{"formula": "calcite-type InBO3", "sg": "R-3c", "xc": "PET-OMAD-S (machine-learned potential)", "C44 [GPa]": 67.20, "highest zone-center phonon frequency of the computed cell [cm⁻¹]": 1212, "isotropic Poisson ratio (VRH)": 0.301, "longitudinal wave velocity of the polycrystalline aggregate [km/s]": 6.881, "S-wave velocity of the polycrystalline material [km/s]": 3.673, "elastic Debye temperature θD [K]": 557.8}
{"formula": "SrSnO3", "sg": "R-3", "xc": "PBEsol", "remark": "without LO-TO splitting", "ω_max(Γ) [cm⁻¹]": 595}